{"compound": "AgInSe2", "space_group": "R-3m", "system": "Mg_Ag center, 1 in every 7 substituted", "method": "PET-MAD-S 1.6 (machine-learned potential)", "energy of substitution [eV]": -2.2}